compound  space group  method  absorptive part of the interband relative permittivity at 0.5 eV  absorptive part of the interband relative permittivity at 0.75 eV  absorptive part of the interband relative permittivity at 1 eV  absorptive part of the interband relative permittivity at 1.25 eV  absorptive part of the interband relative permittivity at 1.5 eV  absorptive part of the interband relative permittivity at 2 eV
Sc3HfNi4  I4/mmm, #139  r2SCAN  17  13  16  9.6  6.8  7.5